Simulation summary

r²SCAN gives a Zn atom (neighbours O at 1.90, 1.95, 2.01 and 2.06 Å; nearest metal Zn at 2.81 Å; 4.79 Å from the defect) at an O vacancy holding one H (charge 0; as H on metal; the missing O was bonded to 1 In and 2 Zn; nearest metals Zn at 1.6 Å, In at 2.1 Å, In at 2.5 Å, Ga at 3.0 Å and Zn at 3.0 Å) in a-In–Ga–Zn–O with cation ratio In:Ga:Zn = 1:1:4 (remark: a learned potential made the glass; this form is never the stable one in HSE06) a s-channel spin population in the atom's projector augmented-wave sphere of 0.003 electrons, a n_p↑ − n_p↓ within the atomic PAW sphere of 0.003 electrons and a net spin of d character in the atom's projector augmented-wave sphere of 0.001 electrons.